bare Al(111), Cl atom (bonded to Al of the surface) of the adsorbed product of the step BCl3 → BCl2* + Cl*, coverage 0.91 per nm² | r2SCAN ΔSCF on r2SCAN+rVV10 geometries (remark: its lab check passed, but had no case like this; the product may have lower forms) | binding energy of the Cl 2p3/2 photoemission line (zero at the Fermi level, calibrated using one measured line): 198.06 eV
amorphous InZnO_x (In/Zn = 1/2), O atom (bonded to 1 In and 3 Zn; to 4 Zn without the defect; 2.81 Å from the defect) at an O vacancy holding one H (charge +1; as H on metal; the missing O was bonded to 2 In and 2 Zn; nearest metals Zn at 1.9 Å, In at 2.0 Å, Zn at 2.3 Å, In at 2.4 Å and Zn at 3.3 Å) | r²SCAN (remark: such values missed their lab check; a learned potential made the glass) | NQCC C_Q for ¹⁷O: -2.46 MHz | quadrupolar asymmetry parameter η$_{Q}$: 0.21
bare wurtzite ZnO(10-10), ordered monolayer of the thiol C11H22S (R-SH → RS* + H*, R = undec-10-enyl, H* on a surface anion), 2.98 molecules per nm², 1 per cell | r2SCAN+rVV10 on rev-vdW-DF2 geometries (remark: this kind of calculation missed its lab check; such changes were mostly too negative) | work function change upon coating (vacuum level shift, no band bending): -0.98 eV
Ca and Ti co-doped wurtzite Al$_{0.67}$Sc$_{0.33}$N (4.17% and 4.17% of cation sites, respectively), unstressed, one Al$_{28}$Sc$_{16}$Ti$_{2}$Ca$_{2}$N$_{48}$ SQS, uniform polarity inversion across the flat-layer hexagonal state | LDA (remark: the same calculation in r2SCAN+rVV10 missed its lab check; probably an upper bound; real films switch at far lower fields) | intrinsic coercive field from the maximum slope of the switching path, forward: 6.1 MV/cm | intrinsic coercive field from the maximum slope of the switching path, backward: 5.3 MV/cm
hexagonal La2O3 (P-3m1), Hf on La's site next to interstitial H, charge +2, C1 symmetry, local vibrational mode: the highest of 3 found about its light atoms, mainly a stretch of O-H | PBEsol at r2SCAN's lattice (remark: rough, as the stretch pulls hard on its neighbours) | harmonic frequency ω: 2897 1/cm
the aqueous equilibrium [Au(NO3)(H2O)] + NO3⁻ ⇌ [Au(NO3)2]⁻ + H2O, ligand, in any protonation state: nitrate | ωB97M-V/SMD//B3LYP-D4 with 12 explicit outer waters plus a DLPNO-CCSD(T) correction found without them (remark: the same calculation in ωB97M-V/SMD missed its lab check; the method's mean absolute error on like measurements is 2.3 log units) | log10 of the stability constant at 25 °C: -2.3
a 2-atom Mg cluster on 4H-SiC(0001), with one H on each top Si atom, lowest flat-lying form | r2SCAN+rVV10 | minimum intra-cluster Mg-Mg bond length: 3.44 angstrom | closest contact with a surface H atom: 3.27 angstrom | Bader charge transfer from the cluster to the support (positive when the cluster loses electrons): 0.10 e | μ$_{spin}$(cluster), Hirshfeld: 0.0 μB | cluster–substrate binding energy excluding the relaxation of the detached cluster (positive = bound): 0.24 eV
rutile stannic oxide, Cd dopant on a Sn site (Cd$_{Sn}$), charge 0, spin 1, about D2h symmetry, nucleus: Sn with 6 O at 2.05 to 2.07 Å, 2.05 Å from the atom with the most spin, mean of 8 alike | PBEsol on HSE06 geometries (remark: the isotropic part lacks core polarization) | Fermi contact term of the ¹¹⁹Sn hyperfine interaction: 42.2 MHz | anisotropic part (A∥ − a)/2 of the ¹¹⁹Sn hyperfine interaction: -1.56 MHz